Simulation summary

compound & space group & method & V/N [Å3/atom] \\
\hline
ZrHfGeC & No. 187 & r2SCAN & 16 \\